Task: estimate the PBEsol result for HfTi3Au4 (space group Fmm2).
Answer: TiAu–HfAu mixing energy (Pmma endmembers as reference) 3.039 meV atom⁻¹, Voigt-Reuss-Hill Poisson ratio ν_VRH 0.345, polycrystalline longitudinal sound velocity 3.954 km s⁻¹, transverse elastic wave velocity in the polycrystal 1.921 km s⁻¹ and Debye temperature ΘD from the average sound velocity 249.9 K